Simulation summary

Crystal  System  Theory  Remark  Result
baddeleyite-type HfO<sub>2</sub>  (Zr<sub>Hf</sub> + La<sub>Hf</sub>) complex, charge state -1  r²SCAN  -  Bader atomic charge at a single O site (distance to defect centre: 0.8 Å) -1.28 e; Bader atomic charge at a single O site (distance to defect centre: 2.4 Å) -1.36 e; average Bader charge of 2 O atoms 2.5 Å from the defect center -1.29 e; Bader atomic charge at a single Hf site (distance to defect centre: 2.8 Å) 2.64 e; Bader atomic charge at a single O site (distance to defect centre: 2.9 Å) -1.36 e; average Bader charge of 2 O atoms 3.0 Å from the defect center -1.29 e
amorphous SiO<sub>2</sub> with a surface OH density of 4.1 nm⁻²  surface O atom (bonded to Si, and to Si of the adsorbate; 0.4 Å below the adsorbate-free surface's top heavy atom) beside the adsorbed product of the step O-SiHMe(OEt)* + H2O → O-SiHMe(OH)* + EtOH (earlier: SiHMe(OEt)2 binds at O-H and loses OEt as EtOH), areal coverage of 0.69 per square nanometer  r2SCAN on r2SCAN+rVV10 geometries  one small patch, and a learned potential made the glass; the surface is metastable, as it has a lower form; the product may have lower forms  ground-state q<sub>Bader</sub>(O) -1.63 e; Bader charge on O in the core-hole state, including the charge of the hole -0.90 e